{"formula": "potassium ruthenium tungsten oxide (KRuWO6)", "sg": "Ima2", "xc": "r2SCAN+U", "calculated energy band gap [eV]": 0.81}
{"formula": "SrPtGa", "sg": "Pnma", "xc": "DFT-r2SCAN", "formation energy per atom [eV/atom]": -0.87}
{"formula": "cesium thallium fluoride (CsTl4F5)", "sg": "C2/m", "xc": "DFT-r2SCAN", "density [g/cc]": 7.62, "atomisation energy per atom [eV/atom]": 3.37}
{"formula": "YbH3", "sg": "Fm-3m", "xc": "DFT-r2SCAN", "total magnetic moment per atom [Bohr magnetons per atom]": 0.00}
{"formula": "cesium tungsten chloride (CsW2Cl7)", "sg": "P42/mmc", "xc": "r2SCAN+U+rVV10", "V/N [Å³/atom]": 25.5}
{"formula": "rock-salt PbSe", "sg": "Fm-3m", "xc": "DFT-PBE", "total magnetic moment per atom [Bohr magnetons per atom]": 0.00}
{"formula": "Cs2GaH4I", "sg": "P21/m", "xc": "DFT-r2SCAN", "total magnetic moment per atom [Bohr magnetons per atom]": 0.00}
{"formula": "OTe2V2", "sg": "I4/mmm", "xc": "DFT-r2SCAN", "density [g/cc]": 5.50, "decomposition energy ΔEd (compound minus competing phases) [meV atom⁻¹]": 21, "atomisation energy per atom [eV/atom]": 4.59, "total density of states (TDOS) at EF [per eV per atom]": 0.45}
{"formula": "ScMn2Ga intermetallic", "sg": "Pmmn", "xc": "DFT-r2SCAN", "V/N [Å³/atom]": 16.0}
{"formula": "FSeTl3", "sg": "R3c", "xc": "vdW-DF-cx", "formation energy per atom [eV/atom]": -0.81}
{"formula": "LaN2OTa", "sg": "Ima2", "xc": "DFT-HSE06", "total magnetic moment per atom [Bohr magnetons per atom]": 0.00}
{"formula": "cobalt manganese iron oxide (CoMnFe2O6)", "sg": "R3", "xc": "DFT-r2SCAN", "remark": "the magnetic order is undecided", "max. atomic moment [Bohr magnetons]": 3.69, "saturation magnetisation μ_0M_s [T]": 0.00, "Fermi-level spin polarization magnitude [%]": 100, "magnetic energy difference ΔE = E_other − EFM (lowest-energy other order) [meV per magnetic atom]": -144.5}
{"formula": "CoF4", "sg": "I4/mmm", "xc": "r2SCAN+U", "density [g/cc]": 3.68, "total density of states (TDOS) at EF [per eV per atom]": 0.096}
{"formula": "CrB-type BTa", "xc": "DFT-PBE", "density [g/cc]": 14.02, "atomisation energy per atom [eV/atom]": 8.01, "total density of states (TDOS) at EF [per eV per atom]": 0.22, "measured": "density 14 g/cm³ (CrB type, pycnometer)"}
{"formula": "cadmium gallium aluminum telluride (CdGaAlTe4)", "sg": "I-4", "xc": "r2SCAN+rVV10", "density [g/cc]": 5.36, "atomisation energy per atom [eV/atom]": 3.07}
{"formula": "ordered Mg0.75Zn0.25S", "sg": "P-43m", "xc": "r2SCANh", "calculated direct band gap [eV]": 4.21, "density [g/cc]": 2.53, "decomposition energy ΔEd (compound minus competing phases) [meV atom⁻¹]": 35}